## Zn migration along the hcp Ru (10$\bar{1}$2)[1$\bar{2}$10] symmetric tilt GB
RPBE results
remark: the same calculation in r2SCAN missed its lab check; may depend on the cell's width
activation energy in the easiest direction minus the bulk's: -1.15 eV
activation energy in the easiest direction minus the bulk's, plus the segregation energy: -1.63 eV